Computed values

Crystal  System  Theory  Remark  Result
bare Si(100), with buckled dimers (p(2×2))  band of the rock of CH3 bonded to C (mixed with the C-C stretch of CH3 bonded to C; rock of CH3 bonded to N; the 2nd highest in wavenumber of 4 such; 5 modes per cell) at the reacting site after the step Hf(NEtMe)4 → Hf(NEtMe)3* + NEtMe*, 1.2 nm² cell  rev-vdW-DF2  the product may have lower forms  intensity-weighted harmonic frequency ΣI_iω_i/ΣI_i 1060 cm⁻¹
one Na atom on free-standing monolayer 1H-MoS2 with two neighbouring empty S columns  -  rev-vdW-DF2 on r²SCAN+rVV10 geometries  the same calculation in r2SCAN+rVV10 missed its lab check; a lower state that displaces an atom of the sheet isn't counted  binding energy at the most stable site, relative to the free atom (positive = bound) 2.44 eV; ΔE at the most stable site, relative to an adatom on the defect-free sheet -1.26 eV
amorphous HfO2 with 6.7 OH per nm²  reaction OH* + EtSH → SEt* + H2O (EtSH = ethanethiol), 1.19 nm² cell  optB88-vdW//r²SCAN+rVV10  not checked against measurements; one patch of a glass that a learned potential made  energy of the adsorbed products relative to the separated reactants -0.78 eV; reaction energy to the fully separated products, referenced to the separated reactants 0.11 eV; annealed-surface reaction energy, separated reactants to separated products 0.02 eV; desorption energy of the gaseous by-product 0.90 eV
Ir(111) (clean surface)  N atom (in C9H17N2Zr; bonded to 2 C and Zr, and to Ir of the surface; one of 2 alike) of reacted ZrCp(NMe2)3 (split into C9H17N2Zr (on Ir) and C2H6N (on Ir)), at a coverage of 0.98/nm²  RPBE ΔSCF on r²SCAN+rVV10 geometries  not checked against measurements; other products may be lower  N 1s CLS vs. N bonded to 2 C and Zr in gaseous tris(dimethylamido)cyclopentadienylzirconium(IV), aligned to the vacuum level by adding the adsorbate-free slab's work function 1.15 eV
wurtzite gallium nitride  vacancy-Si pair (Vac_N–Si_Ga), net magnetization 1 μB (q = +1), 0 μB (q = 0)  r²SCAN  the pair isn't bound at some charges  ΔQ (+1/0) 4.62 amu^½ Å; peak atomic displacement for the +1/0 charge-state pair 0.31 Å
Σ27 (552)[1-10] symmetric tilt grain boundary in bcc Nb  -  RPBE  the same calculation in r2SCAN missed its lab check  E_GB 1.170 J/m2
amorphous InGaZnO4 with a low mass density of 5.53 g cm⁻³  In atom (neighbours O at 2.06, 2.08, 2.17 and 2.25 Å; H at 1.88 Å; nearest metal In at 3.09 Å; 1.88 Å from the defect) at an O vacancy holding one H (charge +1; as H on metal; the missing O was bonded to 2 In and 1 Ga; nearest metals In at 2.0 Å, In at 2.2 Å, Ga at 2.9 Å, Ga at 3.1 Å and Zn at 3.2 Å)  HSE06 on r²SCAN geometries  such values missed their lab check, which had only other elements; a learned potential made the glass  C_Q (e²qQ/h) of ¹¹⁵In 207 MHz; η_Q 0.77
Ru at the Σ3 (111)[1-10] symmetric tilt grain boundary in fcc Rh  one solute atom per 0.75 nm²  r²SCAN  only its sign was checked against measurements; the host has moments that may be an artifact  Rice-Wang strengthening energy per solute atom (positive = strengthening, negative = embrittling), solute left at its as-cleaved site 0.32 eV; Δ(2γ_int), solute left at its as-cleaved site 0.07 J/m2
self-trapped holes (a peroxide at charge +2) in amorphous In-Zn oxide (In:Zn = 1:3)  charge +2, as a peroxide ion, with O bonded to Zn at 1.96 Å, Zn at 2.00 Å, and O bonded to Zn at 2.00 Å, Zn at 2.24 Å, In at 2.30 Å  r²SCAN  a learned potential made the glass; the holes would rather be in the valence band  interatomic distance in the O–O bond 1.494 Å; harmonic wavenumber of the highest localised defect vibration (host immobilised) 849 cm⁻¹; Bader charge averaged over those O atoms -0.71 e
bare Ru(0001) slab  (2,4-dimethylpentadienyl)(ethylcyclopentadienyl)ruthenium adsorbed on a full inhibitor layer of acetylacetone (enol) (bound by Hacac → C5H7O2* + ½ H2; 2.5 per nm²), less one molecule per cell,, cell footprint 1.57 nm²  transition-state theory on optB88-vdW//r²SCAN+rVV10  not checked against measurements; with estimated vibrations  Arrhenius E_a for molecular desorption at 250 °C 1.06 eV; base-10 logarithm of the rate constant for desorption of the intact molecule in s⁻¹ at 150 °C 6.2; base-10 logarithm of the rate constant for desorption of the intact molecule in s⁻¹ at 250 °C 8.7; base-10 logarithm of the rate constant for desorption of the intact molecule in s⁻¹ at 350 °C 10.3
gas-phase abstraction Ir(MeCp)(cod) + OH → Ir(cyclo[CH2CH2CHCHCH2CHCHCH])(MeCp) + H2O  cod: 1,5-cyclooctadiene  ωB97X-D3(BJ)  -  charge on Ir in the first product from Hirshfeld population analysis 0.19 e; length of the newly formed O–H bond in the second product 0.96 Å; BO_Mayer(O–H) of the new bond in product 2 1.00; net charge on O in the second product from Hirshfeld population analysis -0.33 e
c-indium(III) oxide  substitutional Cu impurity at the In site, charge 0, spin 1, on the In site with 6 O at a mean 2.18 Å, about S6 symmetry, nucleus: In with 6 O at 2.14 to 2.23 Å, 6.36 Å from the atom with the most spin, mean of 6 alike  r²SCAN on HSE06 geometries  -  spin-up minus spin-down electron count in the atom's Voronoi cell 0.000 electrons
(101) surface of α-cristobalite SiO2 with a single-silanol density of 4.9 nm⁻²  Cl atom (in Cl2H2NSi; bonded to Si; one of 2 alike) of the adsorbed product of the step O-SiCl3* + NH3 → O-SiCl2(NH2)* + HCl (earlier: SiCl4 binds at O-H and loses Cl as HCl), at a coverage of 0.61/nm²  r²SCAN on r²SCAN+rVV10 geometries  the product may have lower forms  Q_Bader of Cl (ground state) -0.75 e; Cl Bader charge (core-hole state, incl. hole charge) 0.03 e; gain in QTAIM electron population of the adsorbate due to the core hole (exaggerates the charge transfer) 0.10; difference between the highest and lowest initial-state Cl 2p3/2 shifts of like atoms 0.10 eV
4H-silicon carbide  interstitial N atom, 4H polytype, neutral, 1 unpaired electron, 1e20 defects/cm³, averaged over directions  r²SCAN + T-matrix and Boltzmann transport  this method missed its lab check; leaves out scattering by the defect's spin or reorientation  phonon heat conductivity at a temperature of 200 K 424 W/mK; phonon heat conductivity at a temperature of 400 K 166 W/mK; phonon heat conductivity at a temperature of 600 K 109 W/mK
P4mm PbTiO3(001) slab between two RuO2-terminated SrRuO3(001) electrodes held at the same potential  17 cation planes thick, ending in PbO, cubic perovskite SrRuO3 strained to fit the film, abrupt single-domain model, with Sr in place of all the outermost cations at its top interface, polarized away from the top interface, planes counted from the interface that the polarization points away from  r²SCAN+rVV10  not checked against measurements  N(E_F) in cation plane 13 5.2e-05 per eV per cation; N(E_F) in cation plane 14 0.0012 per eV per cation; N(E_F) in cation plane 15 0.0028 per eV per cation; N(E_F) in cation plane 16 0.020 per eV per cation; N(E_F) in cation plane 17 0.096 per eV per cation
a (001) superlattice of rutile TiO2 and GeO2  5 and 1 cation planes in turn, stress-free, space group C2/m, the ideal rutile cell's axes a ≤ b  r²SCAN+rVV10  not checked against measurements  a-axis length 4.556 Å; lattice parameter b 4.556 Å; lattice parameter c 2.942 Å; formula-unit volume 30.54 Å³; max(abs(α − 90°), abs(β − 90°), abs(γ − 90°)) 0.2 deg
4-atom Cu cluster on the bare NiAl(110) surface  without surface reaction  RPBE  the same calculation in r2SCAN+rVV10 missed its lab check  energy of the heaped or upright form less the flat-lying form 0.31 eV
solid Al2(C5H8N3)2(Me)4 (C5H8N3 has SMILES C1CN2CC[N-]C2=N1)  molecular solid, space group P-1, 2 f.u. per primitive cell, ordered approximation to the disordered crystal  rev-vdW-DF2  -  average Al–N bond length 1.926 Å; average Al–C bond length 1.989 Å; closest intermolecular C···H contact 2.51 Å; closest intermolecular N···H contact 2.57 Å; nearest H–H distance between neighbouring molecules 2.17 Å; closest intermolecular Al···C contact 4.09 Å
bare TiN(100) surface  MoF6 adsorbed on a full inhibitor layer of acetylacetone (enol) (bound by Hacac → C5H7O2* + ½ H2; 3.4 per nm²), less one molecule per cell,, cell footprint 1.78 nm²  optB88-vdW//r²SCAN+rVV10  not checked against measurements  molecular adsorption energy, E(surface + molecule) − E(surface) − E(molecule) -3.69 eV
transition state of the gas-phase ligand exchange Ni(CH2CHCH2)Cp + AlH3 → NiH(CH2CHCH2) + AlH2Cp  singlet PES, step 1/2  ωB97X-D3(BJ)  -  aluminum–carbon distance for the bond that the reaction forms 2.20 Å; Mayer bond order (MBO) of the Al–C bond created during the reaction 0.52
amorphous phase of In-Ga-Zn-O with 3:2:1 cation stoichiometry  Zn atom (bonded to 4 O; 3.34 Å from the defect) at an O vacancy (charge 0; the missing O was bonded to 3 In and 1 Ga; nearest metals In at 1.4 Å, Ga at 2.1 Å, In at 2.3 Å, In at 2.6 Å and Zn at 3.3 Å)  HSE06 on r²SCAN geometries  such values missed their lab check; a learned potential made the glass; it may ionize in a larger cell  C_Q (e²qQ/h) of ⁶⁷Zn 24.4 MHz
gas-phase reaction VCl4 + H2O → VCl3(OH) + HCl  -  transition-state theory on ωB97M-V//PBE0-D3(BJ)  not checked against measurements; the barrier from the reactants' complex may be much higher  decadic logarithm of the rate per molecule (s⁻¹) at T = 200 °C with 100 Pa of the co-reactant -1.5; decadic logarithm of the rate per molecule (s⁻¹) at T = 300 °C with 100 Pa of the co-reactant -0.7; decadic logarithm of the rate per molecule (s⁻¹) at T = 400 °C with 100 Pa of the co-reactant -0.1
wet-chemical oxidation of the Ge–Ge bond in the germanium model GeH2F-GeH3 with aqueous H2O2 as the oxidant  stepwise oxidative pathway, 1 M etchant, 3 added explicit waters  ωB97M-V/SMD//B3LYP-D4  this method missed its lab check; the change with temperature is unreliable; ωB97M-V's barriers for Ge and SiGe are far above those from measured etch rates  overall free-energy barrier ΔG‡ (80 °C, largest climb from the reactants or any earlier minimum) 140.2 kJ/mol; log10(k_Eyring/s⁻¹) per bond at 80 °C with 1 mol/L etchant -7.9
Janus WSSe (Se-W-S from bottom to top) on monolayer MoSe2 with AbA BaB stacking  registry given bottom first, anions in caps, strained to a shared lattice constant a  rev-vdW-DF2 with spin-orbit coupling  not checked against measurements  calculated band-gap energy 1.06 eV
HF2⁻ attack on a SiH(GeH3)(SiH3)-GeH3 cluster representing SiGe with Si–Ge bond rupture in aqueous medium  associative attack at 1 molar etchant, with 3 more water molecules included explicitly  ωB97M-V/C-PCM//B3LYP-D4  this method missed its lab check  free energy of the pre-reaction complex with respect to the isolated reactants at 25 °C 42.2 kJ/mol; activation free energy from the separated reactants to the first transition state (Si–F bond formation) at 25 °C 65.8 kJ/mol; Gibbs free energy of the first intermediate (adduct) relative to the separated reactants at 25 °C 58.3 kJ/mol; second-intermediate free energy referenced to the free reactants (bond broken, entering group bonded to the centre, 25 °C) 85.6 kJ/mol; G(TS3, 2 H transfers) − ΣG(isolated reactants) at 25 °C 103.5 kJ/mol; ΔG_PC relative to isolated reactants (T = 25 °C) -32.8 kJ/mol
cubic scandia  substitutional Al impurity at the Sc site, charge 0, on the Sc site with 6 O at 2.12 Å, atom: Sc with 6 O at 2.11 to 2.13 Å, 4.9 Å from the defect  PBEsol ΔSCF on r²SCAN geometries  such values missed their lab check, which had only other elements  Sc 2p BE shift referenced to the same crystallographic site in the pristine host 0.03 eV; Sc 2p XPS chemical shift vs. the mean of all scandium sites in the defect-free crystal 0.09 eV
bare Mo(110)  MoCl5 adsorbed on a full inhibitor layer of (dimethylamino)trimethylsilane (bound by SiMe3(NMe2) → SiC5H14N* + ½ H2; 2.0 per nm²), 1.54 nm² cell, gas at 10 Pa  transition-state theory on optB88-vdW//r²SCAN+rVV10  not checked against measurements; the inhibitors move aside, over an unknown barrier; with estimated vibrations  common logarithm of the fraction of sites occupied by the intact molecule at equilibrium at 400 °C, disregarding reactions 0.0
amorphous indium gallium oxide with an atomic In:Ga ratio of 1:1  hydroxyl's O at an O vacancy holding two H (charge +2)  r²SCAN  such values missed their lab check; a learned potential made the glass; some sites aren't minima in HSE06  4-site mean of the magnitude of C_Q = eQV_zz/h for O-17 5.98 MHz; minimum magnitude of the ¹⁷O quadrupolar coupling constant C_Q over 4 sites 5.15 MHz; ¹⁷O NMR quadrupolar coupling magnitude abs(C_Q), highest of 4 sites 7.35 MHz; variability (1 SD) in the magnitude of the ¹⁷O QCC (C_Q) across 4 sites 0.97 MHz
F⁺ fragment ion production via e⁻ + CF2 → CF + F⁺ + 2e⁻ in the gas phase  -  B2GP-PLYP-D3(BJ)//ωB97X-D3(BJ)  this method's mean absolute error is over its lab check's limit  thermodynamic threshold (T = 0 K) 22.56 eV
monoclinic (P21/c) Hf0.5Zr0.5O2 with Si on 6.25% of the cation sites  clamped to the polar phase's (001) plane at +1% biaxial strain, in its own lowest orientation, one quasi-random Hf15Zr15Si2O64 cell  r²SCAN+rVV10  not checked against measurements  shortest pseudocubic lattice parameter 5.073 Å; intermediate pseudo-cubic cell parameter 5.140 Å; long-axis lattice parameter of the pseudocubic cell 5.347 Å
interstitial H in non-crystalline Ga-Zn oxide of metal ratio Ga:Zn = 2:1  Ga–H configuration (1.55 Å), 2.37 Å between H and the closest O, charge state q = -1  r²SCAN  a learned potential made the glass; this method's wavenumbers just missed their lab check  highest hydrogen mode frequency, harmonic 2038 cm⁻¹; Bader net charge on hydrogen -0.42 e
H2O adsorbed on chlorinated α-Al2O3(0001), with 5.1 terminal Cl and 5.1 bridging OH per nm²  adsorbed without dissociation, 0.73/nm²  HSE06-D3//r²SCAN+rVV10  not checked against measurements  adsorbate binding energy E_b (more negative = stronger binding) -0.75 eV